{"compound": "5-layer stack of WSe2 in AbA BaB AcA CaC AcA stacking", "system": "stacking sequence read from the bottom up, capital letters denote anions", "method": "r2SCAN+rVV10", "remark": "not checked against measurements", "binding energy per interface between layers [meV/Å^2]": 22.37, "electrostatic potential jump from the vacuum below to the vacuum above [mV]": -48.5, "out-of-plane 2D polarisation (positive upwards) [pC/m]": -0.429}
{"compound": "Ru (0001), bare", "system": "reaction Ru(dmbd)(CO)3 → C9H9O3Ru* + H* (by C-H scission; Ru(dmbd)(CO)3 = tricarbonyl(2,3-dimethylbutadiene)ruthenium) at a full inhibitor layer of acetic acid (bound by AcOH → C2H3O2* + ½ H2; 7.6 per nm²), less one molecule per cell,, in-plane cell area 1.57 nm²", "method": "r2SCAN+rVV10", "C–H distance between the reacting atoms in the transition state [Å]": 1.91, "H–Ru distance between the reacting atoms in the transition state [Å]": 1.84, "C–Ru distance between the reacting atoms in the transition state [Å]": 3.29}
{"compound": "tetragonal Au2Sc", "space_group": "I4/mmm", "system": "at the r2SCAN equilibrium geometry", "method": "r2SCAN with spin–orbit coupling", "a-axis ρ₀λ figure of merit in the constant-mean-free-path approximation [×10⁻¹⁶ Ω m²]": 15.5, "ρ₀λ product along c (constant mean free path approximation) [×10⁻¹⁶ Ω m²]": 19.4, "resistivity × mean free path (constant MFP, based on direction-averaged conductivity) [×10⁻¹⁶ Ω m²]": 16.6}
{"compound": "WC-type molybdenum phosphide", "method": "r2SCAN+rVV10//rev-vdW-DF2", "remark": "not checked against measurements", "ΔfH at T = 298 K, harmonic, referenced to Mo(s) + black P [eV/atom]": -0.724}
{"compound": "wurtzite AlN alloyed with Mg and W at 6.25% and 2.08% of the cation sites, respectively", "system": "0 GPa, Al44Mg3WN48 quasirandom supercell, single configuration", "method": "hybrid DFT (HSE06)", "piezoelectrically stiffened longitudinal sound velocity along the c axis [km/s]": 10.26}
{"compound": "low-density a-InGaZnO4 model with ρ = 5.53 g·cm⁻³", "system": "O atom (bonded to 3 Ga; 2.58 Å from the defect) at an O vacancy (charge +2; the missing O was bonded to 1 Ga and 3 Zn; nearest metals Ga at 2.3 Å, Zn at 2.6 Å, Zn at 3.1 Å, Zn at 3.5 Å and Ga at 3.6 Å)", "method": "DFT (r2SCAN)", "remark": "not checked against measurements; a learned potential made the glass; without the cell's charged background, about 0.2 eV higher per unit of positive charge; with the core hole its sign may differ", "O 1s XPS binding energy shift (initial-state approximation) referenced to the mean of all O sites in the defect-free film [eV]": 0.78, "initial-state O 1s core-level shift (CLS) from the same atom's binding energy in the pristine structure [eV]": 0.89}
{"compound": "a-SiO2", "system": "one CH4 molecule, most stable location in one simulation box, center-to-nearest-atom distance in undisturbed glass: 3.24 Å, shortest contact: H···O 2.65 Å", "method": "r2SCAN+rVV10", "remark": "not checked against measurements; a learned potential made the glass", "binding energy of the dissolved species in the host (free gas as zero, negative if bound) [eV]": -0.34, "zero-point correction to the dissolution energy [eV]": 0.04}
{"compound": "cubic yttrium oxide", "space_group": "Ia-3", "system": "complex formed by a F atom occupying an O lattice site and an Y vacancy defect, charge state -2, at the Y site with 6 O neighbors at 2.28 Å", "method": "DFT (r2SCAN)", "remark": "such values missed their lab check, which had only other elements", "initial-state Y 3d BE shift vs. pristine bulk (one atom, 2.7 Å from defect center) [eV]": -0.32, "initial-state Y 3d BE shift vs. pristine bulk (one atom, 2.8 Å from defect center) [eV]": -0.47, "initial-state Y 3d BE shift vs. pristine bulk (one atom, 3.0 Å from defect center) [eV]": -0.18, "initial-state Y 3d BE shift vs. pristine bulk (one atom, 3.6 Å from defect center) [eV]": -0.78, "initial-state Y 3d BE shift vs. pristine bulk (one atom, 3.8 Å from defect center) [eV]": -0.79, "ΔEB(Y 3d) relative to the perfect crystal (initial state, mean of 2 atoms 4.5 Å from the defect centre) [eV]": -0.82}
{"compound": "Cl in place of one Ti atom 2.8 Å below the Si/Ti-terminated C54-TiSi2(131) surface", "system": "axes a < b < c, Cl relaxes off the site", "method": "RPBE on rescaled rev-vdW-DF2 geometries", "remark": "the same calculation in rev-vdW-DF2 missed its lab check on pure metals; metastable, as a structure with a displaced host atom lies over 1 eV lower; reference state: a host atom moved far off its site; reference state: metastable, as a structure with a displaced host atom lies lower", "segregation energy ΔE_seg referenced to a like site 4.6 Å beneath the surface (negative values favour this site) [eV]": -0.18}
{"compound": "β-Si3N4(0001) surface with 6.0 OH groups and 6.0 NH groups per nm²", "system": "etch step (*N)2(*NH)SiF + HF(g) + NH3(g) → (*N)(*NH)SiF2 + *NH + NH3(g) (HF breaking the Si-N back bond (to *N), with NH3 as the proton's relay), A_cell = 1.50 nm²", "method": "rev-vdW-DF2//r2SCAN+rVV10", "remark": "r2SCAN+rVV10 missed its lab check on barriers; the surface is metastable, as it has a lower form", "Ea (from the adsorbed state) [eV]": 1.02, "ETS (relative to separated reactants) [eV]": -0.31, "ΔE‡_rev (adsorbed products → TS) [eV]": 0.04}
{"compound": "ZrO2 (polar orthorhombic Pca2₁) doped with Fe on 12.5% of the cation sublattice and charge-balanced by vacancies on 3.12% of O sites", "system": "unstressed, one Zr28Fe4O62 special quasi-random structure, single-domain, long axis labelled 1, positive 3 along the polarization relative to the fluorite parent phase", "method": "r2SCAN+rVV10", "remark": "not checked against measurements", "C11 [GPa]": 297, "C22 [GPa]": 346, "C33 [GPa]": 348, "C23 [GPa]": 117, "C13 [GPa]": 85, "C12 [GPa]": 116}
{"compound": "amorphous indium zinc oxide with an atomic In:Zn ratio of 1:5", "system": "Zn atom (with a share of the trapped electrons; neighbours O at 1.93, 2.01 and 2.13 Å; nearest metal Zn at 2.66 Å; 1.6 Å from the defect) at an O vacancy (charge 0; the missing O was bonded to 1 In and 3 Zn; nearest metals Zn at 1.6 Å, Zn at 1.7 Å, In at 2.2 Å, Zn at 2.6 Å and Zn at 3.1 Å)", "method": "DFT (r2SCAN)", "remark": "not checked against measurements; a learned potential made the glass; with the core hole its sign may differ", "Zn 1s XPS binding energy shift (initial-state approximation) referenced to the mean of all Zn sites in the defect-free film [eV]": 0.85, "initial-state Zn 1s core-level shift (CLS) from the same atom's binding energy in the pristine structure [eV]": 0.82}
{"compound": "a-In–Ga–Zn–O with cation ratio In:Ga:Zn = 2:1:1", "system": "O atom (bonded to 3 In and 1 Ga; 3.88 Å from the defect) at interstitial H (charge +1; as a hydroxyl; nearest metals Ga at 2.5 Å, In at 2.6 Å, In at 2.6 Å, Zn at 2.8 Å and In at 2.9 Å)", "method": "DFT (r2SCAN)", "remark": "not checked against measurements; a learned potential made the glass; without the cell's charged background, about 0.2 eV higher per unit of positive charge; with the core hole its sign may differ", "O 1s XPS binding energy shift (initial-state approximation) referenced to the mean of all O sites in the defect-free film [eV]": 0.67, "initial-state O 1s core-level shift (CLS) from the same atom's binding energy in the pristine structure [eV]": 0.15}
{"compound": "monoclinic hafnium oxide", "space_group": "P21/c", "system": "interstitial P atom, in the most stable geometry along its diffusion pathway", "method": "DD-r2SCAN", "remark": "not checked against measurements", "lowest eigenvalue of the elastic dipole tensor in charge state -1, with the Fermi level at the VBM (positive for lattice expansion) [eV]": 4.5, "elastic dipole tensor, middle principal component, q = -1, EF at VBM, positive if the defect expands the lattice [eV]": 15.7, "largest elastic dipole eigenvalue at charge -1, Fermi energy at the valence-band maximum (positive if the lattice expands) [eV]": 26.7}
{"compound": "H adsorbed on clean Pd(111), coverage 3.8 nm⁻²", "system": "removal of one surface atom as Pd(g), 0.79 nm² slab cell", "method": "r2SCAN+rVV10", "remark": "not checked against measurements; an upper bound; its electronic state is in doubt; r2SCAN+rVV10's magnetism here may be an artefact", "ΔE_rem (minimum over sites found, any ligands supplied by the surface) [eV]": 5.55}
{"compound": "4H-silicon carbide", "system": "complex formed by a B atom occupying a Si lattice site and interstitial C, 4H polytype, charge -1, Cs symmetry, local vibrational mode: the highest of 3, shared by the defect's B and C", "method": "DFT (r2SCAN)", "harmonic isotope shift ν(¹³C) − ν(¹²C) for substitution of the defect C atom [cm-1]": -24.4, "¹¹B→¹⁰B isotope shift of the harmonic frequency for the defect's B atom [cm-1]": 32.4}
{"compound": "bare monoclinic ZrO2(-111)", "system": "C atom (bonded to 3 H and N; C-N 1.45 Å; one of 7 alike) of intact adsorbed Hf(NMe2)4, coverage 0.75 per nm²", "method": "HSE06 ΔSCF on r2SCAN+rVV10 geometries", "remark": "not checked against measurements", "C 1s XPS peak shift in binding energy, with C bonded to 3 H and one N in vapor-phase Hf(NMe2)4 set to zero [eV]": -0.53}
{"compound": "amorphous indium gallium oxide with an atomic In:Ga ratio of 1:1", "system": "O atom (bonded to 1 In and 2 Ga; 3.35 Å from the defect) at an O vacancy holding two H (charge +2; as one H on metal and a hydroxyl; the missing O was bonded to 2 In and 1 Ga; nearest metals Ga at 1.9 Å, In at 2.3 Å, In at 2.3 Å, Ga at 3.6 Å and In at 3.7 Å)", "method": "DFT (r2SCAN)", "remark": "such values missed their lab check; a learned potential made the glass", "¹⁷O quadrupolar coupling constant C_Q [MHz]": 4.53, "asymmetry parameter η of the electric field gradient tensor": 0.40}
{"compound": "thermal ALD of Mo on Mo(110) using MoF6 and CH3OH", "system": "doses: 10 Pa for 2 s then 100 Pa for 10 s, with 5 s purges", "method": "a mean-field microkinetic model on optB88-vdW//rev-vdW-DF2 (worse than guessing on published processes)", "remark": "this model missed its lab check; saturation is unsure, as dense layers rebuild the surface; no growth of Mo; that may be false, as this functional puts deposition too far uphill", "net growth per cycle (GPC) of Mo at 300 °C [atoms/nm²]": 0.00}
{"compound": "a-In–Ga–Zn–O with cation ratio In:Ga:Zn = 5:1:3", "system": "O atom (bonded to 3 In and 1 Zn at 2.11 to 2.35 Å), sample 1, generated by quenching, no defect introduced", "method": "DFT (r2SCAN)", "remark": "such values missed their lab check; a learned potential made the glass", "¹⁷O quadrupolar coupling constant C_Q [MHz]": 3.83, "asymmetry parameter η of the electric field gradient tensor": 0.04}
{"compound": "Cu (111), bare", "system": "H2O adsorbed on a full inhibitor layer of pyrrole (bound by pyrrole → C4H4N* + ½ H2; 4.0 per nm²), lateral cell area 1.48 nm², under 10 Pa of gas", "method": "transition-state theory on rev-vdW-DF2//r2SCAN+rVV10", "remark": "r2SCAN+rVV10 missed its lab check on layers' densities and losses; includes a rearrangement of the surface", "log₁₀ of the equilibrium fractional surface coverage of the undissociated molecule at 250 °C, reactions excluded": -9.3}
{"compound": "gaseous AlCl2(hfac)⁺", "system": "doublet, cation of: dichloro(hexafluoroacetylacetonato)aluminium", "method": "ωB97X-D3(BJ)", "q_Hirshfeld(Al) [e]": 0.54, "Hirshfeld charge per Cl atom [e]": -0.13, "Hirshfeld charge on the hexafluoroacetylacetonato ligand [e]": 0.73, "Al Hirshfeld spin population": 0.01, "per-atom Cl Hirshfeld spin population": 0.01, "Hirshfeld spin population on the hexafluoroacetylacetonato ligand": 0.97}
{"compound": "Ir(111)-(2×2) with 0.25 ML of O in fcc sites", "system": "Cl atom (in ClHSi; bonded to Si, and to Ir of the surface) of reacted SiH2Cl2 (split into ClHSi (on Ir and O), OH (with O from the slab, with no bond to the surface) and Cl (on Ir)), surface coverage 0.98 nm⁻²", "method": "PBEsol ΔSCF on r2SCAN+rVV10 geometries", "remark": "not checked against measurements; other products may be lower", "Cl 2p3/2 XPS chemical shift referenced to Cl bonded to Si in the free SiH2Cl2 molecule after addition of the adsorbate-free surface's work function [eV]": -1.98}
{"compound": "CH3CH2CH3(ads) → CH3CHCH3(ads) + H(ads) on TiN(100) with mixed N/Ti termination", "method": "harmonic transition-state theory on RPBE//rev-vdW-DF2", "remark": "the reactant is unbound in this method, so this means little", "lg(k_fwd/s⁻¹) at 200 °C": -6.1, "lg(k_fwd/s⁻¹) at 300 °C": -3.0, "lg(k_fwd/s⁻¹) at 400 °C": -0.8}
{"compound": "adlayer of RhCp on Rh(211)", "system": "slab cell with a surface area of 1.78 nm²", "method": "optB88-vdW//rev-vdW-DF2", "remark": "not checked against measurements", "average formation energy per adsorbate at a coverage of 4.5 nm⁻², relative to bulk Rh and gas-phase CH4 and H2 [eV]": 4.78}
{"compound": "NiSi(010) slab with one O atom substituted at the Si site 3.3 Å below its Ni/Si-terminated surface", "system": "oxygen atom shifts off its nominal site on relaxing, crystal axes b < a < c", "method": "r2SCAN+rVV10 on rescaled rev-vdW-DF2 geometries", "remark": "the same calculation in rev-vdW-DF2 missed its lab check on pure metals", "formation energy of substitutional O on the Si site relative to H2O(g) − H2(g) and Si(s) [eV]": 3.04, "segregation energy ΔE_seg referenced to a like site 5.0 Å beneath the surface (negative values favour this site) [eV]": -0.13}
{"compound": "SiGe (F-43m) with P on 3.7% of the Ge sites (8.7×10²⁰ cm⁻³)", "system": "ordered alloy, periodic array of neutral dopants, at the undoped r2SCAN lattice, no spin-orbit coupling", "method": "TASK on r2SCAN geometries", "remark": "not checked against measurements", "EF − EC (rigid-band approximation, undoped host at the same electron concentration) [eV]": 0.265, "electronic density of states at EF from the undoped band structure, rigidly filled with the same number of conduction electrons [per eV per cm³]": 5e+21}
{"compound": "fivefold site on the (01-12) surface of GaF3", "system": "ligand transfer F* + TiCl4 → Cl* + TiFCl3, which hands Cl to a top Ga atom (originally bonded to 5 F), 2.01 nm² slab cell", "method": "ωB97M-V//r2SCAN+rVV10", "remark": "not checked against measurements; the ligand ends on another atom", "energy of reaction between the separated reactants and the separated products [eV]": -0.50, "product desorption energy [eV]": 0.51}
{"compound": "the aqueous cleavage of the Si-O bond of SiF3-OSiH3 (a cluster model of SiO2) by HF with acetic acid", "system": "3 further explicit waters, etchant at 1 mol/L, its parts already together, associative path", "method": "PBE0-D3(BJ)/SMD//B3LYP-D4", "remark": "this method missed its lab check", "relative Gibbs energy of the post-reaction complex (25 °C, separated reactants as zero) [kJ/mol]": 5.0}
{"compound": "the gas-phase dissociation Ta(NEt2)3⁺ → Ta(NEt2)2 + NEt2⁺ (rearranged)", "method": "ωB97M-V//ωB97X-D3(BJ)", "remark": "not checked against measurements", "dissociation energy (T = 0 K) [eV]": 4.01}
{"compound": "electron-impact ion-pair formation from gas-phase NbOCl3 giving NbCl3⁺ and O⁻", "method": "PBE0-D3(BJ)//ωB97X-D3(BJ)", "remark": "not checked against measurements", "thermochemical reaction threshold ΔE(0 K) [eV]": 13.93}
{"compound": "diamond cubic Si", "space_group": "Fd-3m", "system": "Zn on Si's site next to interstitial Fe, charge 0, spin 2, about Cs symmetry, nucleus: Si with 4 Si at 2.36 to 2.41 Å and 1 Fe at 2.75 Å, 2.75 Å from the atom with the most spin", "method": "hybrid DFT (HSE06)", "remark": "the isotropic part lacks core polarization", "²⁹Si Fermi contact term [MHz]": -7.09, "b(²⁹Si) (A∥ = a + 2b) [MHz]": -1.05}